Calculated properties

Q: What does r²SCAN-D4//rev-vdW-DF2 give for solid Co(C12H12) (C12H12 has SMILES c1c[cH-]c(CCc2ccc[cH-]2)c1) (molecular crystal, space group P-3c1, Z = 18 in the primitive cell) (remark: the same calculation in rev-vdW-DF2 missed its lab check on differences between like compounds)?
A: The static sublimation energy without vibrational contributions is 90.1 kJ/mol, the estimated sublimation enthalpy ΔH_sub at 298 K (static ΔE_sub − 2RT) is 85.1 kJ/mol and the static sublimation energy (D4 dispersion term only) is 54.2 kJ/mol.

Task: estimate the r²SCAN-D4//rev-vdW-DF2 result for solid Gd(bipy)(C6H9O2)3 (C6H9O2 has SMILES CCC(=O)C=C(C)[O-]) (molecular crystal, P21/c symmetry, primitive-cell Z = 4, hypothetical structure with the Er analogue as template) (remark: the same calculation in rev-vdW-DF2 missed its lab check on differences between like compounds).
Answer: static sublimation energy without vibrational contributions 201.8 kJ/mol, estimated sublimation enthalpy ΔH_sub at 298 K (static ΔE_sub − 2RT) 196.9 kJ/mol and static sublimation energy (D4 dispersion term only) 117.0 kJ/mol

Q: What does r²SCAN+rVV10//rev-vdW-DF2 give for the sublimation Ga2(C12H26N2O2)2(Me)2(s) → Ga2(C12H26N2O2)2(Me)2(g) (C12H26N2O2 has SMILES CN(C)CCN(CC(C)(C)[O-])CC(C)(C)[O-]) (molecular crystal, P21/c symmetry, primitive-cell Z = 2, hypothetical structure with the Al analogue as template) (remark: the same calculation in rev-vdW-DF2 missed its lab check on differences between like compounds)?
A: The static sublimation energy without vibrational contributions is 190.9 kJ/mol and the estimated sublimation enthalpy ΔH_sub at 298 K (static ΔE_sub − 2RT) is 185.9 kJ/mol.

Task: estimate the rev-vdW-DF2 result for solid Cr(C6H5F)(CO)3 (C6H5F has SMILES Fc1ccccc1) (molecular crystal, space group P21/c, Z = 4 in the primitive cell) (remark: this method missed its lab check on differences between like compounds; this functional's sublimation energies depend on the pseudopotentials).
Answer: static sublimation energy without vibrational contributions 99.8 kJ/mol, Δ_subH at 298 K 93.6 kJ/mol, intermolecular cohesive energy (molecules fixed in their crystal conformation) 104.3 kJ/mol and negative of the monomer deformation energy in the crystal (−E_def) -4.5 kJ/mol

Task: estimate the PBE0-D4//rev-vdW-DF2 result for the sublimation 1/2 Zn2(C6H19N4Si)2(hmds)2(s) → ZnC12H37N5Si3(g) (C6H19N4Si has SMILES CN(C)[Si]([NH-])(N(C)C)N(C)C) (molecular crystal, space group P21/c, Z = 2 in the primitive cell) (remark: the same calculation in rev-vdW-DF2 missed its lab check on differences between like compounds).
Answer: static sublimation energy without vibrational contributions 151.7 kJ/mol and estimated sublimation enthalpy ΔH_sub at 298 K (static ΔE_sub − 2RT) 146.7 kJ/mol

Q: What does PBE0-D4//rev-vdW-DF2 give for solid Co(tmeda)(C3H9SSi)2 (C3H9SSi has SMILES C[Si](C)(C)[S-]) (molecular crystal, space group C2/c, Z = 6 in the primitive cell) (remark: the same calculation in rev-vdW-DF2 missed its lab check on differences between like compounds)?
A: The static sublimation energy without vibrational contributions is 129.4 kJ/mol, the estimated sublimation enthalpy ΔH_sub at 298 K (static ΔE_sub − 2RT) is 124.4 kJ/mol and the static sublimation energy (D4 dispersion term only) is 122.5 kJ/mol.

Task: estimate the r²SCAN+rVV10//rev-vdW-DF2 result for the sublimation Ga2(C5H4N)2(Me)4(s) → Ga2(C5H4N)2(Me)4(g) (C5H4N has SMILES [c-]1ccccn1) (molecular crystal, SG C2/c, 4 f.u./primitive cell, disordered structure treated as ordered) (remark: the same calculation in rev-vdW-DF2 missed its lab check on differences between like compounds).
Answer: static sublimation energy without vibrational contributions 122.7 kJ/mol and Δ_subH at 298 K 118.4 kJ/mol

Task: estimate the PBE0-D4//rev-vdW-DF2 result for solid Yb(hmds)2(tmeda) (molecular crystal, space group C2/c, Z = 2 in the primitive cell) (remark: the same calculation in rev-vdW-DF2 missed its lab check on differences between like compounds).
Answer: static sublimation energy without vibrational contributions 139.0 kJ/mol, estimated sublimation enthalpy ΔH_sub at 298 K (static ΔE_sub − 2RT) 134.0 kJ/mol and static sublimation energy (D4 dispersion term only) 145.1 kJ/mol

Task: estimate the r²SCAN+rVV10//rev-vdW-DF2 result for solid Ru(C7H9O2)3 (C7H9O2 has SMILES CC(=O)C1=C([O-])CCC1) (molecular crystal, P21/c symmetry, primitive-cell Z = 4, hypothetical structure with the Al analogue as template) (remark: the same calculation in rev-vdW-DF2 missed its lab check on differences between like compounds).
Answer: static sublimation energy without vibrational contributions 198.5 kJ/mol and estimated sublimation enthalpy ΔH_sub at 298 K (static ΔE_sub − 2RT) 193.5 kJ/mol

Q: What does r²SCAN+rVV10//rev-vdW-DF2 give for the sublimation Ga2(C9H14N2)2(Me)2(s) → Ga2(C9H14N2)2(Me)2(g) (C9H14N2 has SMILES CC(C)(C)[N-]Cc1ccc[n-]1) (molecular crystal, C2/c symmetry, primitive-cell Z = 4, hypothetical structure with the Al analogue as template) (remark: the same calculation in rev-vdW-DF2 missed its lab check on differences between like compounds)?
A: The static sublimation energy without vibrational contributions is 162.5 kJ/mol and the estimated sublimation enthalpy ΔH_sub at 298 K (static ΔE_sub − 2RT) is 157.5 kJ/mol.

Q: What does rev-vdW-DF2 give for solid Lu(C13H32N3Si2)(hmds)2 (C13H32N3Si2 has SMILES CC(C)N=C([N-]C(C)C)N([Si](C)(C)C)[Si](C)(C)C) (molecular crystal, space group P21/c, 4 formula units per primitive cell, hypothetical packing copied from the Ce analogue) (remark: this method missed its lab check on differences between like compounds; this functional's sublimation energies depend on the pseudopotentials)?
A: The static sublimation energy without vibrational contributions is 164.7 kJ/mol, the estimated sublimation enthalpy ΔH_sub at 298 K (static ΔE_sub − 2RT) is 159.8 kJ/mol, the intermolecular cohesive energy (molecules fixed in their crystal conformation) is 177.8 kJ/mol and the negative of the monomer deformation energy in the crystal (−E_def) is -13.1 kJ/mol.

Q: What does r²SCAN+rVV10//rev-vdW-DF2 give for solid Ga(C13H30N3S)(Me)2 (C13H30N3S has SMILES CC(C)(C)N=S(C)(=NC(C)(C)C)[N-]C(C)(C)C) (molecular crystal, P21/c, Z = 8 per primitive cell, hypothetical packing taken from the Al analogue, ordered model of a disordered structure) (remark: the same calculation in rev-vdW-DF2 missed its lab check on differences between like compounds)?
A: The static sublimation energy without vibrational contributions is 112.8 kJ/mol and the estimated sublimation enthalpy ΔH_sub at 298 K (static ΔE_sub − 2RT) is 107.8 kJ/mol.

Q: What does r²SCAN-D4//rev-vdW-DF2 give for solid Ti(C9H20N3)2Cl2 (C9H20N3 has SMILES CCN=C([N-]C(C)(C)C)N(C)C) (molecular crystal, space group P21/c, 4 formula units per primitive cell, hypothetical packing copied from the Zr analogue, an ordered model of a disordered crystal) (remark: the same calculation in rev-vdW-DF2 missed its lab check on differences between like compounds)?
A: The static sublimation energy without vibrational contributions is 146.4 kJ/mol, the estimated sublimation enthalpy ΔH_sub at 298 K (static ΔE_sub − 2RT) is 141.4 kJ/mol and the static sublimation energy (D4 dispersion term only) is 87.1 kJ/mol.

Task: estimate the PBE0-D4//rev-vdW-DF2 result for solid Sr(diglyme)(C2H12B2N)2 (C2H12B2N has SMILES [BH3-][N+]([BH3-])(C)C) (molecular crystal, s.g. Pnma, 4 formula units per unit cell, hypothetical, calcium-analogue packing) (remark: the same calculation in rev-vdW-DF2 missed its lab check on differences between like compounds).
Answer: static sublimation energy without vibrational contributions 128.1 kJ/mol, estimated sublimation enthalpy ΔH_sub at 298 K (static ΔE_sub − 2RT) 123.1 kJ/mol and static sublimation energy (D4 dispersion term only) 106.9 kJ/mol

Task: estimate the r²SCAN+rVV10//rev-vdW-DF2 result for solid Hf(C5H5)2(CH6B)Cl (CH6B has SMILES [BH3-]C) (molecular crystal, space group P21/c, 8 formula units per primitive cell, hypothetical packing copied from the Zr analogue) (remark: the same calculation in rev-vdW-DF2 missed its lab check on differences between like compounds).
Answer: static sublimation energy without vibrational contributions 118.2 kJ/mol and estimated sublimation enthalpy ΔH_sub at 298 K (static ΔE_sub − 2RT) 113.3 kJ/mol

Q: What does rev-vdW-DF2 give for solid Ta(C5H15N2Si)(NtBu)(NMe2)2 (C5H15N2Si has SMILES CN(C)[N-][Si](C)(C)C) (molecular crystal, space group P21/c, 8 formula units per primitive cell) (remark: this method missed its lab check on differences between like compounds; this functional's sublimation energies depend on the pseudopotentials)?
A: The static sublimation energy without vibrational contributions is 116.0 kJ/mol, the estimated sublimation enthalpy ΔH_sub at 298 K (static ΔE_sub − 2RT) is 111.0 kJ/mol, the intermolecular cohesive energy (molecules fixed in their crystal conformation) is 119.5 kJ/mol and the negative of the monomer deformation energy in the crystal (−E_def) is -3.5 kJ/mol.